First-principles data

Compound & Symmetry & experiment & Functional & Result \\
\hline
Ru$_{2}$O$_{3}$F$_{3}$ & R$\bar{3}$ & - & PBEsol+U & electronic contribution to the dielectric constant 11.7; lattice contribution to the permittivity ε$_{latt}$ 6.98; n 3.42; optical birefringence 1.396; optical reflectivity at photon energies below E$_{g}$ 0.300; electronic polarizability α$_{e}$ 18.7 Å³ per formula unit \\
Na$_{6}$ZnSn$_{2}$ & C2/m & - & HSE06 & electronic contribution to the dielectric constant 14.8; n 3.85; optical birefringence 0.690; optical reflectivity at photon energies below E$_{g}$ 0.345; electronic polarizability α$_{e}$ 49.5 Å³ per formula unit \\
Gd2SiO5 & C2/c & Gd2SiO5 (P21/c): refractive index 1.85 (emission peak 430 nm) & r2SCAN and HSE06 & electronic contribution to the dielectric constant 3.28; lattice contribution to the permittivity ε$_{latt}$ 8.74; n 1.81; optical birefringence 0.034; optical reflectivity at photon energies below E$_{g}$ 0.083; electronic polarizability α$_{e}$ 11.5 Å³ per formula unit \\
In$_{3}$AlAs$_{4}$ & P$\bar{4}$3m & - & r2SCAN and r2SCAN+rVV10 & electronic contribution to the dielectric constant 11.0; lattice contribution to the permittivity ε$_{latt}$ 2.64; n 3.31; optical birefringence 0.000; optical reflectivity at photon energies below E$_{g}$ 0.287; electronic polarizability α$_{e}$ 39.1 Å³ per formula unit \\